DFT results

HISS gives AgGaSe2 (P3m1) a calculated VBM–CBM gap of 1.18 eV. In experiments on AgGaSe2 (I-42d), the band gap is 1.8 eV.
HSE06+D3(BJ) gives trigonal ZrSn$_2$S$_3$Se$_3$ (No. 156) (uniaxial [11$\bar{2}$0] strain of +1.5%, laterally clamped) a calculated VBM–CBM gap of 1.26 eV.
HISS gives Hg5S3Te2 (I-4m2) a calculated VBM–CBM gap of 0.17 eV.
HSE06 gives tetragonal LuScIn$_2$ (No. 123) a calculated VBM–CBM gap of 0.00 eV.
HSE12 gives rhombohedral Ti$_2$NAs (No. 160) a calculated VBM–CBM gap of 0.00 eV.
MS-PBEl gives trigonal Ta$_2$Nb$_2$CN (No. 156) a calculated VBM–CBM gap of 0.00 eV.
HSE06 gives rhombohedral InAl$_4$P$_4$Sb (No. 160) (ε_[11$\bar{2}$0] = -3%, uniaxial) a calculated VBM–CBM gap of 0.51 eV.
HSE06 predicts that trigonal Mg$_3$CdZn$_2$O$_6$ (No. 156) has a calculated VBM–CBM gap of 1.97 eV.